At the HSE level, the (100) surface of Ca2HfO4 (Pbam) (14.2 Å film) shows a calculated min. direct gap of 3.709 eV.
According to HSE, Tl2Pd3Se4 (Fmmm, No. 69) has a calculated min. direct gap of 1.047 eV.
According to HSE, a (100) slab of Li4OBr2 (I4/mmm, No. 139) (film 5.8 angstroms in thickness) has a calculated min. direct gap of 4.796 eV.
At the HSE06+D3 level, a 2D form of LiH2N (C2/c, No. 15) (1-layer slab) shows a calculated min. direct gap of 4.127 eV.
At the HSE level, a (11-20) slab of CdHg3Te4 (R3m, No. 160) (film 9.2 angstroms in thickness) (remark: doubtful: the cells may differ in a second way, such as a distortion that only some of them made, so their differences needn't come from the stated change) shows a calculated min. direct gap of 1.487 eV.
According to HISS, a (001) slab of NaGaAs (C2/m, No. 12) (film 14.2 angstroms in thickness) has a calculated min. direct gap of 1.439 eV.
According to HISS+SOC, a (100) slab of Pb4SnS5 (I4/m, No. 87) (film 4.6 angstroms in thickness) has a calculated min. direct gap of 0.838 eV.
According to GGA-PBEsol, a (010) slab of Ba2CaUO6 (P21/c, No. 14) (film 9.1 angstroms in thickness) has a calculated min. direct gap of 1.440 eV.
According to HSE, SnGe2SeTe2 (Cm, No. 8) has a calculated min. direct gap of 0.446 eV.
According to DFT-LDA, Rb4OBr2 (I4/mmm, No. 139) has a calculated min. direct gap of 0.422 eV.
According to sX-LDA, Cd2HgSSe2 (Cmc21, No. 36) has a calculated min. direct gap of 0.937 eV.
According to HSE12s, a (010) slab of CdHg4SSe4 (Imm2, No. 44) (film 4.3 angstroms in thickness) has a calculated min. direct gap of 1.964 eV.
At the GGA-PBEsol level, the (001) surface of Fr2SnI4 (I4/mmm) (9.6 Å film) shows a calculated min. direct gap of 0.809 eV.
At the GW (G0W0 from r2SCAN) level, AlB2P2As (I-4m2, No. 119) shows a calculated min. direct gap of 1.513 eV.
At the r²SCAN level, the (11-20) surface of InAlSbAs (P3m1) (8.6 Å film) shows a calculated min. direct gap of 1.499 eV.
According to GGA-PBEsol, the (010) surface of Sc2S3 (Fddd) (5.1 Å film) has a calculated min. direct gap of 1.582 eV. As measured, bulk Sc2S3 (Fddd) has a band gap of 2.8 eV.